Computed values

Compound	System	Functional	Remark	Valence band maximum minus Fermi energy for the pristine crystal with an equal number of holes in the rigid-band picture [eV]	Fermi-level DOS of the undoped crystal in the rigid-band approximation (RBA) at the same hole density p [per eV per cm³]
GaAs:Be (F-43m, N_Be = 8.1×10²⁰ cm⁻³, 3.7% of Ga sites)	periodic array of neutral dopants, at the undoped r2SCAN lattice, no spin-orbit coupling	TASK on r2SCAN geometries	not checked against measurements	0.263	4.9e+21